{"compound": "bilayer of BiTeCl (Cl-Bi-Te from the bottom) on BiTeCl (Te-Bi-Cl from the bottom) midway between AbC AcB and AbC BaC stacking", "system": "sites lettered from the bottom, anions in capitals", "method": "r2SCAN+rVV10", "remark": "not checked against measurements", "relative energy ΔE (reference: AbC AcB stacking) [meV per unit cell]": 25.73, "interlayer distance between facing atomic planes [Å]": 2.885}
{"compound": "an antiparallel bilayer of CdI2-type ZnBr2 on ZrSe2 with its upper layer shifted 5/12 of the cell's long diagonal from AbC CbA stacking", "system": "sites lettered from the bottom, anions in capitals, strained to a common lattice, AbC AcB is at 1/3", "method": "r2SCAN+rVV10", "remark": "not checked against measurements", "relative energy ΔE (reference: AbC AcB stacking) [meV per unit cell]": 8.71, "interlayer distance between facing atomic planes [Å]": 3.265, "electrostatic potential jump from the vacuum below to the vacuum above [mV]": 110.9}